DFT results

Within r²SCAN, an O atom (bonded to 1 In and 2 Ga; 2.64 Å from the defect) at an O vacancy holding one H (charge -1; as H on metal; the missing O was bonded to 2 In and 1 Ga; nearest metals Ga at 1.6 Å, In at 2.3 Å, Ga at 3.3 Å, In at 3.6 Å and In at 3.7 Å) in amorphous InGaZnO4 with a low mass density of 4.75 g cm⁻³ (remark: such values missed their lab check; a learned potential made the glass; metals trap two of the electrons, and in HSE06 such forms are almost never as stable as charge +1) is found to have a C_Q (e²qQ/h) of ¹⁷O of 5.39 MHz and an EFG asymmetry parameter η of 0.25.